First-principles data

When the (111) surface of Mg2OsH6 [Fm-3m] (7.6 Å film) is calculated with PBEsol, the distance between the film's outermost nuclei is 5.987 Å and the shortest distance between two atoms is 1.698 Å.

We ran PBEsol on the (101) surface of In [I4/mmm] (12.9 Å film) and found that its distance between the film's outermost nuclei is 10.03 Å and its shortest distance between two atoms is 3.141 Å.

When the (110) surface of delta-TiH2 [Fm-3m] (10.9 Å film) is calculated with PBE, the distance between the film's outermost nuclei is 9.498 Å and the shortest distance between two atoms is 1.794 Å.

We ran PBEsol on the Mg3H2Cl4(100) surface [I4/mmm] (7.3 Å film) and found that its distance between the film's outermost nuclei is 7.527 Å and its shortest distance between two atoms is 1.810 Å.